{"formula": "Ca4Rh", "sg": "Cmce", "xc": "r2SCAN+rVV10", "interband part of Im ε(ω) at a photon energy of 3 eV": 3.9, "interband part of Im ε(ω) at a photon energy of 5 eV": 2.2}
{"formula": "Ti2MnB2", "sg": "P4/mbm, no. 127", "xc": "r2SCAN", "interband part of Im ε(ω) at a photon energy of 3 eV": 18, "interband part of Im ε(ω) at a photon energy of 5 eV": 9.9}
{"formula": "NbRhPdPt", "sg": "I-4m2, no. 119", "xc": "r2SCAN", "interband part of Im ε(ω) at a photon energy of 0.5 eV": 53, "interband part of Im ε(ω) at a photon energy of 0.75 eV": 40, "interband part of Im ε(ω) at a photon energy of 1 eV": 31, "interband part of Im ε(ω) at a photon energy of 1.25 eV": 31, "interband part of Im ε(ω) at a photon energy of 1.5 eV": 30, "interband part of Im ε(ω) at a photon energy of 2 eV": 28}
{"formula": "Ti2CrSi6", "sg": "C222, no. 21", "xc": "r2SCAN", "interband part of Im ε(ω) at a photon energy of 0.5 eV": 36, "interband part of Im ε(ω) at a photon energy of 0.75 eV": 33, "interband part of Im ε(ω) at a photon energy of 1 eV": 26, "interband part of Im ε(ω) at a photon energy of 1.25 eV": 19, "interband part of Im ε(ω) at a photon energy of 1.5 eV": 17, "interband part of Im ε(ω) at a photon energy of 2 eV": 22}